Simulation summary

PET-MAD-S 1.6 (machine-learned potential) gives the (11-20) surface of MgZn3SSe3 (P3m1) (6.0 Å film) a surface energy σ of 0.44 J m-2.
hybrid DFT (HSE06) gives a neutral N vacancy defect (next to 3 Hf, 1 Sc and 2 Zr) in ScHf2ZrN4 (P2/m, no. 10) (cell size N_atoms = 32) a near-Fermi-level density of states (DOS, window half-width ≈ 0.4 eV) of 0.229 states/eV per atom.
r2SCAN+rVV10 gives an ultrathin sheet of CuC4N2H4Cl2 an electron affinity χ of 4.61 eV.
DFT-LDA predicts that CsRbNaYCl6 (F-43m, no. 216) has a B0 of 28 GPa.
MACE-MPA-0 (machine-learned potential) gives a substitutional Ga impurity at the Cd site in CdZn3O4 (I-42m, no. 121) (1 of 4 replaced) a substitutional energy of -1.46 eV.
HSE12 predicts that Pb substituting for Sn in BeAg2SnSe4 (I-42m) (1 in 4) has a computed maximum gap around the Fermi energy of 0.257 eV and a computed HOMO-LUMO gap of 0.257 eV.
DFT-LDA predicts that Y3CoTe (P21/m, no. 11) has a near-Fermi-level density of states (DOS, window half-width ≈ 0.2 eV) of 0.801 states/eV per atom.
hybrid DFT (HSE06) gives neutral antisite Sn on the Pd sublattice in YPd2Sn (P63/mmc, no. 194) (32-atom cell, chemical potentials of the pure elements) (remark: doubtful: it includes the strain energy of another functional's geometry) a formation energy E_f of 1.46 eV.
hybrid DFT (HSE06) gives Zr3O (P6322, no. 182) a near-Fermi-level density of states (DOS, window half-width ≈ 0.2 eV) of 0.474 states/eV per atom.
hybrid DFT (HSE06) predicts that a (0 1 0)-oriented orthorhombic silver indium selenide surface (4.3 Å thick) has a mean nearest-neighbour distance of 2.514 Å, a z_max − z_min of the slab's atomic positions of 3.088 Å and a shortest nearest-neighbor distance of 2.489 Å.
PET-OMat-S (machine-learned potential) gives neutral antisite Se on the S sublattice (site 2 of 5) in a sheet of Hf2TiS5Se (27-atom cell, chemical potentials of the pure elements) a formation energy E_f of 0.35 eV.
r2SCAN+rVV10 gives a (1 0 0)-oriented BaAu2BiSb surface (P4/nmm, no. 129) (7.4 Å thick) a near-Fermi-level density of states (DOS, window half-width ≈ 0.2 eV) of 0.389 states/eV per atom.
r2SCAN+SOC gives a (0 0 1)-oriented Au2Al surface (Pnma, no. 62) (17.7 Å thick) (remark: doubtful: it includes the strain energy of another functional's geometry) a surface energy σ of 1.23 J m-2.
PBEsol+DMFT predicts that a neutral Br vacancy defect (site 2 of 2) in TiBr2 (titanium dibromide) (C2/m, no. 12) (cell size N_atoms = 36) has a largest persistent d-electron local moment in the paramagnet of 0.609 Bohr magnetons and an instantaneous d-shell moment (maximum over sites) of 1.692 Bohr magnetons.
mBEEF predicts that a (1 1 0)-oriented MgLa3Al2 surface (P4/mmm, no. 123) (10.6 Å thick) has a near-Fermi-level density of states (DOS, window half-width ≈ 0.2 eV) of 0.827 states/eV per atom.
BLYP gives a neutral interstitial B atom in Zr2Sn (I4/mcm, no. 140) (cell size N_atoms = 24) a near-Fermi-level density of states (DOS, window half-width ≈ 0.4 eV) of 0.658 states/eV per atom.
HISS gives a neutral interstitial H atom in Mg3Zr (P4/mmm, no. 123) (cell size N_atoms = 32) a near-Fermi-level density of states (DOS, window half-width ≈ 0.4 eV) of 0.414 states/eV per atom.
hybrid DFT (HSE06) predicts that a neutral Ti vacancy defect (site 1 of 2) in NaLaTi2O6 (sodium lanthanum titanate) (R3, no. 146) (cell size N_atoms = 40) has a computed maximum gap around the Fermi energy of 1.769 eV, a computed HOMO-LUMO gap of 0.000 eV, a net spin magnetisation per cell of 4 Bohr magnetons and a largest atomic spin magnetic moment of 0.762 Bohr magnetons.
DFT (r2SCAN) gives a (11-20)-oriented RuRh3Co2 surface (P3m1, no. 156) (5.3 Å thick) a surface energy σ of 2.58 J m-2.
hybrid DFT (HSE06) gives the (11-20) facet of LaSF (lanthanum fluorosulfide) (P-6m2, no. 187) (12.3 Å thick) a mean nearest-neighbour distance of 2.538 Å, a z_max − z_min of the slab's atomic positions of 10.62 Å and a shortest nearest-neighbor distance of 2.281 Å.
hybrid DFT (HSE06) predicts that Sc4CSeS2 (Cmmm, no. 65) has an E_f of -1.78 eV/atom.
MACE-MPA-0 (machine-learned potential) gives the (100) surface of Ti3Pt3Ge2Si (Imm2) (4.2 Å film) a surface energy σ of 1.61 J m-2.
DFT (PBEsol) predicts that a substitutional S impurity at the Cl site (site 3 of 3) in a sheet of VNICl3 (doped with 5.56% sulfur) (remark: doubtful) has an electron affinity χ of 6.14 eV.
DFT (r2SCAN) predicts that Ba3FeSn2O9 (P-3m1, no. 164) has a calculated density of 6.963 g/cc, a mean nearest-neighbour distance of 2.175 Å, a lattice parameter a of 5.755 Å, a lattice constant c of 7.061 Å and a mean bond length at the Ba site for 12-fold coordination of 2.880 Å.
DFT (PBEsol) predicts that a (010)-oriented film of ScHfAu4 (approximately 9 Å in thickness, {100}-oriented with respect to the parent tetragonal axes) has a near-Fermi-level density of states (DOS, window half-width ≈ 0.2 eV) of 0.549 states/eV per atom.
WC predicts that a (11-20)-oriented BaAuO2 surface (P63/mmc, no. 194) (8.4 Å thick) (remark: doubtful: it includes the strain energy of another functional's geometry) has a surface energy σ of 0.44 J m-2.
SOGGA gives a substitutional Ni impurity at the Zn site in zinc-blende ZnO (1 of 27 replaced) (remark: doubtful: it includes the strain energy of another functional's geometry) a substitutional energy of 2.44 eV.
hybrid DFT (HSE06) predicts that BeMg2TeSeS (Cm, no. 8) has a CBM effective mass of 0.27 m_0.
DFT (r2SCAN) gives a (110)-oriented film of CaMgYZn (about 10 Å thick, with scandium in place of the outermost calcium) a work function Φ of 3.33 eV.
HSE06+D3(BJ) predicts that an ultrathin sheet of HfSeHBr (R3m, no. 160) (1 layer thick) has a computed Eg (direct) of 3.053 eV and a hole eff. mass (directional harmonic avg.) of 0.504 m_0.
DFT (PBEsol) predicts that a substitutional Ti impurity at the Al site in delafossite copper aluminum oxide (R-3m, no. 166) (1 of 16 replaced) has a substitutional energy of 1.26 eV.
PET-OMat-S (machine-learned potential) gives a neutral interstitial H atom in Sc2Te (I4/mmm, no. 139) (supercell size: 30 atoms, chemical potential limit: Sc-rich) a formation energy E_f of -0.73 eV.